At the RPBE//rev-vdW-DF2 level, *C2H2 → *CHC + *H over Mo(110) (remark: not checked against measurements) shows a ΔE of reaction with adsorbates at infinite separation of 0.01 eV.

According to r2SCAN+rVV10, the etch step (*Si)2SiF2 + F2(g) → (*Si)SiF3 + *SiF (F2 breaking the Si-Si back bond; once the site has reacted with 1 HF) on Si(111), with one H on each top Si atom (1.15 nm² cell) (remark: not checked against measurements) has a reaction energy relative to the separated reactants, at the most favorable site found of -7.61 eV.

At the rev-vdW-DF2//r2SCAN+rVV10 level, the reaction O-[C3H9Si]* + Ru(EtCp)(dmpd) → O-Ru(EtCp)* + [C3H9Si]dmpd (Ru(EtCp)(dmpd) = (2,4-dimethylpentadienyl)(ethylcyclopentadienyl)ruthenium) at a full inhibitor layer of (dimethylamino)trimethylsilane (bound by SiMe3(NMe2) + H* → SiC3H9* + C2H7N; 2.8 per nm²), less one molecule per cell, on amorphous SiO2 surface bearing 4.1 OH groups per nm² (simulation cell cross-section 1.45 nm²) (remark: not checked against measurements; one patch of a glass that a learned potential made; the slab has a lower form) shows a reaction energy to the adsorbed products, relative to the separated reactants of 2.09 eV.

At the rev-vdW-DF2//r2SCAN+rVV10 level, the reaction [CH3O3S]* + Ru(tmm)(CO)3 → [CH3O3S]Ru(tmm)(CO)2* + CO (Ru(tmm)(CO)3 = tricarbonyl(trimethylenemethane)ruthenium) at a full inhibitor layer of methanesulfonic acid (bound by MeSO3H → CH3SO3* + ½ H2; 5.7 per nm²) on Ru(0001) (clean surface) (simulation cell cross-section 1.57 nm²) (remark: not checked against measurements; a product has no bond to the surface, and might desorb) shows a reaction energy to the adsorbed products, relative to the separated reactants of 0.17 eV and a net reaction energy with reactants and products at infinite separation of 0.27 eV.

According to r2SCAN+rVV10//rev-vdW-DF2, Al(C2H5)Br(ads) → Al(C2H5)(ads) + Br(ads) on Al-terminated γ-TiAl(110) (remark: this method puts whole depositions too far uphill; the slab's lower magnetic state isn't used) has a ΔE of reaction with adsorbates at infinite separation of 0.11 eV.

At the r2SCAN+rVV10//rev-vdW-DF2 level, the elementary step CH3C(CH)OH* → CH3C(CH)O* + H* at the Ni/Si-terminated (111) surface of NiSi (remark: not checked against measurements) shows a ΔE of reaction with adsorbates at infinite separation of -1.33 eV.

At the r2SCAN+rVV10//rev-vdW-DF2 level, the surface reaction CHCHC_ads → CHC_ads + CH_ads over Rh(111) (remark: not checked against measurements; the slab's lower magnetic state isn't used) shows a ΔE of reaction with adsorbates at infinite separation of -0.16 eV.

At the RPBE//rev-vdW-DF2 level, the surface reaction Ta(CH3CH(CH2)CH3)(CH3)3Cl(ads) → Ta(CH3)3Cl(ads) + CH3CH(CH2)CH3(ads) on Al-terminated Al3Ta(110) (remark: this method puts whole depositions too far uphill) shows a ΔE of reaction with adsorbates at infinite separation of -1.45 eV.

According to rev-vdW-DF2, the reaction Ni(dmap)2* + H* → Ni(dmap)* + Hdmap* on Ni(111) (Hdmap: 1-dimethylamino-2-propanol, dmap: 1-dimethylamino-2-propoxide) (remark: this method puts whole depositions too far uphill) has a ΔE of reaction with adsorbates at infinite separation of 0.39 eV.

According to RPBE//rev-vdW-DF2, the reaction SiN* → N* + Si* on Al/Rh-terminated RhAl(110) (remark: not checked against measurements) has a ΔE of reaction with adsorbates at infinite separation of 0.63 eV.

According to ωB97M-V//r2SCAN+rVV10, the reaction O-H* + BuCN → O-(BuCN·H)* (BuCN = pentanenitrile) on amorphous Al2O3 surface bearing 7.2 OH groups per nm² (simulation cell cross-section 1.11 nm²) (remark: not checked against measurements; one patch of a glass that a learned potential made; the slab has a lower form) has a reaction energy to the adsorbed products, relative to the separated reactants of -0.59 eV.

According to RPBE//rev-vdW-DF2, decomposition of adsorbed CCC to adsorbed C2 and adsorbed atomic carbon on Al/Co-terminated CoAl(110) (remark: not checked against measurements; the program warned about an electronic state) has a ΔE of reaction with adsorbates at infinite separation of 0.23 eV.

At the ωB97M-V//r2SCAN+rVV10 level, the reaction N-H* + Hf(OiPr)4 → N-Hf(OiPr)3* + iPrOH (Hf(OiPr)4 = tetraisopropoxohafnium) on amorphous Si3N4 with 4.3 NH2 and 4.3 NH per nm² (2.33 nm² cell) (remark: not checked against measurements; its edge-sharing tetrahedra may be unusually reactive; one patch of a glass that a learned potential made; the slab has a lower form) shows a reaction energy to the adsorbed products, relative to the separated reactants of -1.40 eV, a net reaction energy with reactants and products at infinite separation of -0.69 eV and a desorption energy of the gaseous by-product of 0.71 eV.

At the RPBE//rev-vdW-DF2 level, the reaction Mo((CH3)3CN)2(N(CH3)2)2(NH)* + H* → Mo((CH3)3CN)2(N(CH3)2)(NH)* + HN(CH3)2* on Mo/N-terminated β-Mo2N(001) (remark: this method puts whole depositions too far uphill; the program warned about an electronic state) shows a ΔE of reaction with adsorbates at infinite separation of -1.50 eV.

According to optB88-vdW//r2SCAN+rVV10, the reaction Mo(CO)6 → Mo(CO)5* + CO* at a full inhibitor layer of trimethylamine (bound by NMe3 → C3H8N* + ½ H2; 3.4 per nm²), less one molecule per cell, on bare W(110) (1.48 nm² cell) (remark: not checked against measurements; the inhibitors move aside, over an unknown barrier) has a reaction energy to the adsorbed products, relative to the separated reactants of -3.39 eV.

According to r2SCAN+rVV10//rev-vdW-DF2, the elementary step SiF2CH3* → SiFCH3* + F* at the Co/Si-terminated (100) surface of CoSi (remark: not checked against measurements; the slab's lower magnetic state isn't used) has a ΔE of reaction with adsorbates at infinite separation of 0.49 eV.